Computed values

formula, case, theory, remark, transition level below conduction band (0/-1) [eV], transition level above valence band (0/-1) [eV]
single N-for-O substitution in amorphous-phase InGaZnO4, "at an O site originally bonded to Ga at 1.93 Å, Zn at 1.95 Å, Ga at 1.97 Å", hybrid DFT (HSE06), "a learned potential made the glass; not checked against measurements, and a related check on crystals missed; a single hole may be bound too weakly; one site in one model", 0.32, 2.33